DFT results

At the DFT-HSE06 level, the (0 0 1) facet of BaAg2HfSe4 in I222, orthorhombic (slab thickness = 4.2 Å) shows a computed Eg of 3.22 eV. According to DFT-r2SCAN, the (1 1 0) facet of Co2PtAl3 in P4/mmm, tetragonal (slab thickness = 7.9 Å) has a computed Eg of 0.00 eV. According to DFT-r2SCAN, a (110)-cut slab of YSi2 (thickness ~8 Å, La replacing the outermost Y atoms) has a computed Eg of 0.00 eV. At the MS1 level, Pb2CdSeTe2 in P3m1, trigonal shows a computed Eg of 0.32 eV. According to HISS, the (11-20) facet of La2CoSi in R3m, rhombohedral (slab thickness = 10.1 Å) has a computed Eg of 0.00 eV. At the HSEsol level, NbFeNi2 in I4/mmm, tetragonal shows a computed Eg of 0.00 eV. At the DFT-HSE06 level, the (11-20) facet of La2Pt3NiIn2 in P3m1, trigonal (slab thickness = 9.1 Å) shows a computed Eg of 0.00 eV. According to DFT-HSE06, the (1 0 0) facet of V5Ge in Cmmm, orthorhombic (slab thickness = 8.2 Å) has a computed Eg of 0.00 eV. According to DFT-HSE06, the (1 1 0) facet of SrCa5Mg4 in P4/mmm, tetragonal (slab thickness = 8.4 Å) has a computed Eg of 0.00 eV. According to HSEsol+SOC, a (001) film of RbNaMgO2 (about 9 Å thick (on the ordered crystal's own axes), with K for the outermost Rb) has a computed Eg of 3.06 eV. At the TM level, the (1 1 0) facet of Ir2ZnGa in P4/mmm, tetragonal (slab thickness = 8.5 Å) shows a computed Eg of 0.00 eV. At the DFT-HSE06 level, the (0 0 1) facet of In2Al in C2/c, monoclinic (slab thickness = 11.1 Å) shows a computed Eg of 0.00 eV. At the HSE06@PBE level, a 2D slab of PbSnTe2 in Amm2, orthorhombic (3-layer) shows a computed Eg of 0.60 eV. According to DFT-PBEsol, the (100) surface of K2CdSnS4 in C2 (14.2 Å film) has a computed Eg of 1.86 eV. In the lab, bulk K2CdSnS4 (monoclinic) shows a band gap of 2.2 eV. According to DFT-PBEsol, the (0 0 1) facet of cubic Zr2C (slab thickness = 7.0 Å) has a computed Eg of 0.00 eV. According to DFT-PBEsol, the (0 1 0) facet of InGa2P2Sb in Imm2, orthorhombic (slab thickness = 4.1 Å) has a computed Eg of 0.40 eV. At the WC level, the (001) surface of Ru3Rh2CoAl6 in Immm (6.3 Å film) shows a computed Eg of 0.00 eV. According to GW (G0W0 from PBEsol), Ge2SbAsF10 in P1, triclinic has a computed Eg of 6.66 eV. According to r2SCAN+rVV10, the (0 1 0) facet of W3Mo2Ni in Amm2, orthorhombic (slab thickness = 9.7 Å) has a computed Eg of 0.00 eV. According to DFT-HSE06, Ti6CuTeSe in P-6, hexagonal has a computed Eg of 0.00 eV. At the DFT-r2SCAN level, In2AlN2As in Imm2 shows a computed Eg of 0.00 eV. According to DFT-HSE06, NbRu5Si4 in P4/mmm, tetragonal has a computed Eg of 0.00 eV. At the r2SCAN+SOC level, the (0 1 0) facet of Y6C2N in C2/m, monoclinic (slab thickness = 7.1 Å) shows a computed Eg of 0.00 eV. According to r2SCAN+D3(BJ), H3SeBr in R3m (remark: doubtful: it relaxed to a cell whose proportions differ from the given one's by over 8%) has a computed Eg of 4.58 eV.